Calculated properties

Compound; Space group; Theory; net μ_spin (SOC) [μB per formula unit]
Sr2IrAl2; R-3m; r2SCAN meta-GGA; 0.37
Sc₅Te; #8; r2SCAN meta-GGA; 0.06
CuNiZrHf; #38; r2SCAN meta-GGA; 0.46
MoTa₄Se₁₀; #8; r²SCAN+rVV10; 1.67
K4Ac3CdO8; C2/m; r2SCAN meta-GGA; 0.73
Pu₃CuRb₄O₁₂; #1; r²SCAN+U; 2.75
Ti₈GeBi₂; #12; r2SCAN meta-GGA; 1.06
CuLa₆Sb₂; #189; r²SCAN+rVV10; 2.77
Rh₃PbO₆; #65; r2SCAN meta-GGA; 0.27
V7Sn; I4/mmm; r2SCAN meta-GGA; 0.58
Fe₇WP₁₂O₄₈; #1; r²SCAN+U; 10.00
InAu₂La₈; #12; r2SCAN meta-GGA; 2.02